Computed values

- homogeneous gas-phase protolytic reaction between Al(CH3)2Cl and PH3 producing Al(CH3)2(PH2) and HCl: ωB97M-V//ωB97X-D3(BJ) (remark: this method missed its lab check on activation energies; the saddle lies below the separated products) enthalpy barrier at 298 K with respect to the free reactants on the singlet potential energy surface 110.4 kJ/mol
- homogeneous gas-phase protolytic reaction between Mo(NH2)F5 and NH3 producing Mo(NH2)2F4 and HF: ωB97M-V//ωB97X-D3(BJ) (remark: this method missed its lab check on activation energies) enthalpy barrier at 298 K with respect to the free reactants on the singlet potential energy surface 35.9 kJ/mol
- the gas-phase reaction Mo(MeCp)(CO)(NO) + Si(OH)(OSiH3)3 → MoH(OSi(OSiH3)3)(MeCp)(CO)(NO), second reactant: a molecular model of a lone silanol; surface modeled: silica: PW6B95-D3(BJ)//ωB97X-D3(BJ) (remark: not checked against measurements) enthalpy barrier at 298 K with respect to the free reactants on the singlet potential energy surface -38.5 kJ/mol
- homogeneous gas-phase protolytic reaction between MoO2Cl2 and HBr producing MoO2BrCl and HCl: r2SCAN-D4//ωB97X-D3(BJ) (remark: the same calculation in ωB97M-V missed its lab check on activation energies) enthalpy barrier at 298 K with respect to the free reactants on the singlet potential energy surface 37.1 kJ/mol
- homogeneous gas reaction in which CoCl2 oxidatively adds SiH2Cl2 to afford Co(SiH2Cl)Cl3: r2SCAN-D4//ωB97X-D3(BJ) (remark: the same calculation in ωB97M-V missed its lab check on activation energies) activation enthalpy at 298 K (from separated reactants, sextet path) 301.1 kJ/mol
- homogeneous gas-phase protolytic reaction between SiCl(CH3)2(OH) and H2O producing SiCl(CH3)(OH)2 and CH4: ωB97M-V//ωB97X-D3(BJ) (remark: this method missed its lab check on activation energies) enthalpy barrier at 298 K with respect to the free reactants on the singlet potential energy surface 159.3 kJ/mol
- the gas-phase abstraction Cu(P(CH3)3)Cp + NH2 → Cu(P(CH2)(CH3)2)Cp + NH3: r2SCAN-D4//ωB97X-D3(BJ) (remark: the same calculation in ωB97M-V missed its lab check on activation energies; the saddle lies below the separated products) enthalpy barrier at 298 K with respect to the free reactants on the doublet potential energy surface -34.7 kJ/mol
- gas-phase reaction RuCl3 + H2 → RuHCl2 + HCl: CCSD(T)//PBE0-D3(BJ) (remark: not checked against measurements; the program warned about an electronic state; oxidative addition wasn't searched) ΔH‡ (298 K), one step, relative to separated reactants 46.9 kJ/mol
- gas-phase ligand exchange Sb(N(CH3)2)3 + AlH3 → SbH(N(CH3)2)2 + AlH2(N(CH3)2): r2SCAN-D4//ωB97X-D3(BJ) (remark: not checked against measurements; the saddle lies below the separated products) enthalpy barrier at 298 K with respect to the free reactants on the singlet potential energy surface -99.4 kJ/mol
- ligand-exchange reaction SiH2Cl2 + SiH4 → SiH3Cl + SiH3Cl in the gas phase: CCSD(T)//ωB97X-D3(BJ) (remark: not checked against measurements) enthalpy barrier at 298 K with respect to the free reactants on the singlet potential energy surface 184.9 kJ/mol
- gas-phase ligand exchange Ti(N(CH3)2)3Cp + Si2H6 → TiH(N(CH3)2)2Cp + CH3N(CH3)SiH2SiH3: r2SCAN-D4//ωB97X-D3(BJ) (remark: not checked against measurements) enthalpy barrier at 298 K with respect to the free reactants on the singlet potential energy surface 52.6 kJ/mol
- homogeneous gas-phase protolytic reaction between NbF5 and CH3SH producing Nb(CH3S)F4 and HF: PBE0-D3(BJ)//ωB97X-D3(BJ) (remark: the same calculation in ωB97M-V missed its lab check on activation energies; the saddle lies below the separated products) enthalpy barrier at 298 K with respect to the free reactants on the singlet potential energy surface 23.5 kJ/mol
- homogeneous gas-phase protolytic reaction between W(CH3)6 and N2H4 producing W(NH2NH)(CH3)5 and CH4: ωB97M-V//ωB97X-D3(BJ) (remark: this method missed its lab check on activation energies) enthalpy barrier at 298 K with respect to the free reactants on the singlet potential energy surface 52.8 kJ/mol
- the gas-phase protolysis GaH2(CH3) + H2 → GaH3 + CH4: PW6B95-D3(BJ)//ωB97X-D3(BJ) (remark: the same calculation in ωB97M-V missed its lab check on activation energies) enthalpy barrier at 298 K with respect to the free reactants on the singlet potential energy surface 128.5 kJ/mol
- gas-phase silylation NiCp(NO) + SiH4 → Ni(SiH3)(NO) + CpH: r2SCAN-D4//ωB97X-D3(BJ) (remark: not checked against measurements; the saddle lies below the separated products; spin-contaminated) enthalpy barrier at 298 K with respect to the free reactants on the singlet potential energy surface 136.1 kJ/mol
- the gas-phase protolysis Co(EtCp)2 + HCOOH → Co(EtCp)(HCOO) + EtCpH, EtCpH: 1-ethylcyclopentadiene: PBE0-D3(BJ)//ωB97X-D3(BJ) (remark: the same calculation in ωB97M-V missed its lab check on activation energies; part of the path wasn't followed, so the barrier may be higher) enthalpy barrier at 298 K with respect to the free reactants on the doublet potential energy surface 67.5 kJ/mol
- protolysis of Al(CH3CH(CH3)O)(CH3)(OH) by H2O in the gas phase, giving Al(CH3CH(CH3)O)(OH)2 and CH4: PBE0-D3(BJ)//ωB97X-D3(BJ) (remark: the same calculation in ωB97M-V missed its lab check on activation energies) enthalpy barrier at 298 K with respect to the free reactants on the singlet potential energy surface -11.9 kJ/mol
- gas-phase oxidative addition Rh(C2H4)2(acac) + HI -> RhH(C2H4)2(acac)I (acac = acetylacetonate), acac: acetylacetonate: r2SCAN-D4//ωB97X-D3(BJ) (remark: the same calculation in ωB97M-V missed its lab check on activation energies; part of the path wasn't followed, so the barrier may be higher) enthalpy barrier at 298 K with respect to the free reactants on the singlet potential energy surface -16.2 kJ/mol
- gas-phase protolysis Pt(MeCp)(CH3)2(OH) + H2O → Pt(MeCp)(CH3)(OH)2 + CH4: r2SCAN-D4//ωB97X-D3(BJ) (remark: the same calculation in ωB97M-V missed its lab check on activation energies) enthalpy barrier at 298 K with respect to the free reactants on the singlet potential energy surface 137.6 kJ/mol
- the gas-phase protolysis MoCl2F3 + HF → MoClF4 + HCl: CCSD(T)//ωB97X-D3(BJ) (remark: the same calculation in ωB97M-V missed its lab check on activation energies; its basis overbinds saddles with such heavy atoms, so the barrier is probably too low) enthalpy barrier at 298 K with respect to the free reactants on the doublet potential energy surface 0.3 kJ/mol
- gas-phase oxidative addition IrCp + NH3 → IrH(NH2)Cp: PW6B95-D3(BJ)//ωB97X-D3(BJ) (remark: the same calculation in ωB97M-V missed its lab check on activation energies; strong spin-orbit coupling is left out) enthalpic barrier at 298 K from infinitely separated reactants along the triplet reaction path -72.8 kJ/mol
- homogeneous gas-phase protolytic reaction between Si(OCH3)(OH)3 and H2O producing Si(OH)4 and CH3OH: CCSD(T)//ωB97X-D3(BJ) (remark: the same calculation in ωB97M-V missed its lab check on activation energies) enthalpy barrier at 298 K with respect to the free reactants on the singlet potential energy surface 79.4 kJ/mol
- gas-phase ligand exchange Al(CH3CH(CH3)O)(CH3)2 + GeH4 → AlH(CH3)2 + GeH3OCH(CH3)2: r2SCAN-D4//ωB97X-D3(BJ) (remark: not checked against measurements; the saddle lies below the separated products) enthalpy barrier at 298 K with respect to the free reactants on the singlet potential energy surface 37.8 kJ/mol
- the gas-phase ligand exchange Sn(CH3)4 + BH3 → SnH(CH3)3 + BH2CH3: CCSD(T)//ωB97X-D3(BJ) (remark: not checked against measurements; its basis overbinds saddles with such heavy atoms, so the barrier is probably too low) enthalpy barrier at 298 K with respect to the free reactants on the singlet potential energy surface 20.5 kJ/mol